Computed values

With DFT-r2SCAN, we obtain for Th3As2N2 [R-3m] a magnetic moment of 0.00 μB per atom.
With DFT-r2SCAN, we obtain for YZr2N3 [I4/mmm] a volume of 12.8 Å³ per atom.